[HSE06] Nb4Co3Ni3Cu2 [Pm], (001) in-plane biaxial strain of +1.6% (remark: doubtful: this method may have relaxed the cell to another structure than the given one): D(E) averaged from about 0.4 eV below to about 0.4 eV above E_F = 0.785 states/eV per atom
[PBE] eta-W6Co6C: maximum site-projected spin moment = 0.270 Bohr magnetons